First-principles data

According to r2SCAN+rVV10, La-doped monoclinic Hf0.5Zr0.5O2 (P21/c) with La on 12.5% of cation sites and charge-compensating vacancies on 3.12% of O sites (coherent with the (001) plane of the polar phase at +2% biaxial strain, in its own most stable orientation, one SQS supercell (Hf14Zr14La4O62)) (remark: not checked against measurements) has a shortest pseudocubic lattice parameter of 5.200 Å, a bpc (apc ≤ bpc ≤ cpc) of 5.214 Å and a largest pseudocubic lattice parameter of 5.393 Å. At the harmonic transition-state theory on optB88-vdW//rev-vdW-DF2 level, the decomposition of surface-bound CH3NH to surface-bound CH2NH and hydrogen adatom on Ru(0001) (remark: the same calculation in rev-vdW-DF2 missed its lab check on barriers) shows a log10 of the rate constant of the forward reaction in s⁻¹ at 200 °C of 7.6, a log10 of the rate constant of the forward reaction in s⁻¹ at 300 °C of 8.5, a log10 of the rate constant of the forward reaction in s⁻¹ at 400 °C of 9.2 and a log₁₀(k_−1/s⁻¹), reverse step, per site with θ = 1 for each reacting adsorbate, T = 300 °C of 6.5.